{"compound": "the reaction CH3CH2OH* → CH2CH2OH* + H* on Ru(0001) precovered with 1.3 dmpd per nm²", "system": "1.59 nm² cell, dmpd: 2,4-dimethylpentadienyl", "method": "harmonic transition-state theory on RPBE//rev-vdW-DF2", "remark": "any barrier to entering the layer is left out", "decadic logarithm of the reactive sticking coefficient at 300 °C in the absence of blocking by the layer": -13.4}